Simulation summary

Calculations on Cs<sub>2</sub>NO<sub>8</sub>I [I-4m2] with DFT (PBE) yield a cell volume per atom of 22 Å³ per atom.
With DFT (PBE), we obtain for Ba2Sr2HfZr3O12 [P4mm] a CBM effective mass of 0.49 m₀.
With DFT (PBEsol), we obtain for the (110) surface of HfSiO4 [F-43m] (8.7 Å film) a surface formation energy of 1.6 J/m^2.
With PET-OMat-S (machine-learned potential), we obtain for TiGeSi [C2/c] a cell volume per atom of 15 Å³ per atom.
With DFT (r2SCAN), we obtain for a substitutional Sn dopant in α-Al (on 1 of 27 sublattice sites) (remark: doubtful) a substitution energy of 1.3 eV.
With DFT (PBE), we obtain for Cl substituting for O (next to 1 Cd and 3 Mg) in MgCdZnO3 [P1] (1 in 12) (remark: doubtful: it includes the strain energy of another functional's geometry) a substitution energy of 2.1 eV.
With DFT (PBE), we obtain for a (110)-oriented surface of TaCo<sub>2</sub>Ag [Fm-3m] (6.4-Å-thick slab) a density of states within about 0.2 eV of the Fermi energy of 0.895 states/eV per atom.
With DFT (r2SCAN), we obtain for Pt<sub>3</sub>Ge<sub>2</sub> [Cmcm] (remark: doubtful: it includes the strain energy of another functional's geometry) a ΔH<sub>f</sub> of -0.4 eV per atom.
With DFT (PBEsol), we obtain for Hf substituting for Zr in C15 ZrV2 [Fd-3m] (1 in 8) a substitution energy of -0.1 eV.
Calculations on a neutral vacant Mo site (next to 3 S and 3 Se) in Mo<sub>2</sub>SSe<sub>3</sub> [P3m1] (cell size N<sub>atoms</sub> = 24) with hybrid DFT (HSE06) (remark: doubtful: the moment doesn't fit the electron count, so bands are partly filled on this k-mesh) yield a theoretical HOMO-LUMO gap of 0.000 eV, a total spin moment m<sub>s</sub> of the cell of 1.5 Bohr magnetons and a largest on-site spin moment of 0.240 Bohr magnetons.
Calculations on a (001)-oriented surface of PtGe<sub>2</sub> [Pnnm] (4.4-Å-thick slab) with DFT (r2SCAN) (remark: doubtful) yield a density of states within about 0.2 eV of the Fermi energy of 0.408 states/eV per atom.
When the (110) surface of GaAs (F-43m) is measured, the ionisation energy is 5.5 eV (zinc blende, single crystal, (110) face, cleaved in UHV). Calculations on the (110) surface of zinc-blende GaAs [F-43m] (16.1 Å film) with WC yield an ionisation energy of 4.8 eV.
With DFT (PBE), we obtain for a (10-10)-oriented surface of YTaC<sub>2</sub> [R-3m] (5.6-Å-thick slab) a density of states within about 0.2 eV of the Fermi energy of 0.580 states/eV per atom.
Calculations on the (100) surface of CoPd [C2/m] (17.4 Å film) with MEAM (force field) yield a surface formation energy of 1.8 J/m^2.
Calculations on Al<sub>2</sub>NP [R-3m] with MACE-MPA-0 (machine-learned potential) yield a stiffness matrix element C44 of 72.90 GPa.
Calculations on a (010)-oriented surface of SrCaSi [Pnma] (7.3-Å-thick slab) with DFT (PBE) yield an ionisation energy of 2.1 eV.